Calculations on O vacancy with added H near the amorphous SiO2/amorphous InGaZnO4 interface (6.3 Å into the a-InGaZnO4 from interface 2) with HSE06 (remark: one site in one model; shallow levels aren't counted; the passivant doesn't stay bonded at the defect) yield a stable defect charge from VBM to CBM of amorphous InGaZnO4 of 3 e.